trigonal Al3CuNi [P-3m1, #164] / SevenNet-l3i5 (machine-learned potential) / formation energy from the elements: -0.43 eV per atom